Computed values

When a free-standing (101) film of 8 cation layers cut from polar orthorhombic (Pca21) ZrO2 (polar axis c, with 3 × (O replaced by 2 F) on each face per 37 Å² cell) is calculated with LDA on r2SCAN+rVV10 geometries (remark: not checked against measurements), the E(parent bulk) − E(monoclinic P21/c bulk) is 40.1 meV per cation. When an isolated slab with 10 metal-atom layers built from bulk ferroelectric Pca21 HfO2 in the (101) orientation (polar axis c, bare) is calculated with LDA on r2SCAN+rVV10 geometries (remark: not checked against measurements), the E(parent bulk) − E(monoclinic P21/c bulk) is 48.6 meV per cation.